Simulation summary

the Au-Zn-Al compound AuZnAl (Fddd, No. 70) was studied in r2SCAN, where its interband ε2 at 3 eV equals 6.2 and its interband ε2 at 5 eV equals 4.2.